Calculated properties

In4P3As (Amm2), neutral As vacancy, 32-atom cell, from the pure elements; DFT (PBEsol); ΔEf 2.4 eV
Cd5HgS2Se4 (P3m1, trigonal); DFT (PBE); elastic modulus C13 32.44 GPa; elastic modulus C33 77.66 GPa; elastic modulus C44 12.79 GPa
FeNiB2 (P21/m, monoclinic); DFT (PBE); atomic volume 8 Å^3/atom
SnO2 (P3221), (0001) surface, 10.6 Å film; optB88-vdW; γ_surf 1.0 J/m2
In4PN3 (P-43m); PET-OMAD-S (machine-learned potential); shear sound speed (polycrystalline) 2.490 km s⁻¹; Debye temperature from elastic constants 319.3 K
BaPtP (P213), neutral Pt vacancy, 24-atom cell; DFT (r2SCAN); electronic density of states near the Fermi level (within about 0.4 eV) 0.374 states/eV per atom
GeSi11 (Cm), neutral Si vacancy (site 3 of 11), 36-atom cell, Si-rich; MACE-MPA-0 (machine-learned potential); ΔEf 2.7 eV
Cd3Br5Cl (Cm); PBE+D3(BJ) (remark: doubtful); orientationally averaged effective hole mass (harmonic average) 1.148 m0